Simulation summary

Crystal & System & Theory & Remark & ZPE-corrected barrier minus uncorrected barrier [eV] & Kinetic prefactor (300 °C) [s⁻¹] \\
\hline
N diffusing inward at the Si-terminated hexagonal MoSi$_{2}$(10-11) surface & 9.8 nitrogen adatoms per square nanometer (7 per cell), all left on the surface but the most weakly bound, which moves from its best surface site to its best buried site no deeper than 2.15 Å & rev-vdW-DF2 & not checked against measurements; the layer reconstructs the surface, and other reconstructions may be lower; a whole plane shifted sideways, so it may depend on the slab's size; the highest saddle may be that of a move along the surface; rough, as the saddle is mainly a motion of other atoms & -0.03 & 7.8e+12 \\
inward migration of Cl at the mixed Si/Ti-terminated (131) surface of C54-TiSi$_{2}$ & axes a < b < c, 1.4 Cl atoms/nm², from its most stable site on the surface to that 2.15 to 4.3 Å deep & rev-vdW-DF2 & not checked against measurements; rough, as the saddle is mainly a motion of other atoms; the saddle leads to a state with a displaced host atom & 0.01 & 3.9e+11 \\